Calculated properties

When LiFeAs (space group P4/nmm) (+0.5% [001] uniaxial strain) is calculated with DFT-PBEsol, the lattice constant a is 3.739 Å, the lattice constant c is 6.126 Å, the density is 5.339 g/cm³, the mean distance to the nearest neighbour is 2.446 Å, the shortest distance from As to its first shell of neighbours is 2.321 Å and the longest distance from As to its first shell of neighbours is 2.321 Å. Measurements on unstrained LiFeAs (P4/nmm) find a = 3.791, c = 6.364 Å (X-ray powder diffraction).
When LuLaTe6 (space group Amm2) (-2.4% uniaxial strain along [100]) is calculated with PBE+D3(BJ), the lattice constant a is 4.204 Å, the lattice constant b is 4.392 Å, the lattice constant c is 25.56 Å, the density is 7.596 g/cm³, the mean distance to the nearest neighbour is 3.097 Å and the shortest distance from Lu to its first shell of neighbours is 3.123 Å.
When CoAgCu2 (space group C2/m) (+3% isotropic strain within the (001) plane) is calculated with DFT-PBE, the lattice constant a is 8.926 Å, the lattice constant b is 2.705 Å, the lattice constant c is 4.603 Å, the density is 8.981 g/cm³, the mean distance to the nearest neighbour is 2.595 Å and the shortest distance from Co to its first shell of neighbours is 2.586 Å.
We ran DFT-r2SCAN on Pd (space group I4/mmm) and found that its lattice constant a is 3.244 Å, its lattice constant c is 2.871 Å, its density is 11.70 g/cm³, its mean distance to the nearest neighbour is 2.706 Å and its shortest distance from Pd to another atom is 2.706 Å. When Pd (Fm-3m) is measured, the density is 12 g/cm³ (at STP).